PET-OMat-S (machine-learned potential) run on Ta2Pd4Au3 (C2/m) finished: heat of formation = -0.35 eV per atom
rMS-RPBEl run on CrS₄Se₂V₂ (P3m1, no. 156) (remark: doubtful: it includes the strain energy of another functional's geometry) finished: heat of formation = -0.63 eV per atom
r²SCAN run on ordered Mg₀.₅Zn₀.₂₅Cd₀.₂₅Se₀.₂₅Te₀.₇₅ (Pm, no. 6) finished: heat of formation = -0.87 eV per atom
GGA-PBEsol run on In2B2PAs3 (Cm) finished: heat of formation = 0.18 eV per atom
LAK run on V2ReAl (P42/mmc) finished: heat of formation = -0.40 eV per atom
PET-OMat-S (machine-learned potential) run on NbNiPd (Pmmn, no. 59) finished: heat of formation = -0.30 eV per atom
GGA-PBEsol run on In₂MgSe₆Si (R-3, no. 148) finished: heat of formation = -0.51 eV per atom
vdW-DF run on Al₂PtRu (P4/mmm, no. 123) finished: heat of formation = -0.91 eV per atom